Calculated properties

Formula & Case & Method & Remark & Charge-state transition level (2-/-) referenced to the VBM [eV] & Charge-state transition level (2-/-) under the CBM [eV] & Charge-state transition level (3-/2-) referenced to the VBM [eV] & Charge-state transition level (3-/2-) under the CBM [eV] \\
\hline
alpha-TeO$_{2}$ & Ir substituting for Te (IrTe) & HSE & spin-orbit coupling matters here, and is left out; less sure for a partly filled d or f shell; a charge may not be stable; the host's gap may be too narrow & 2.68 & 1.52 & 2.72 & 1.47 \\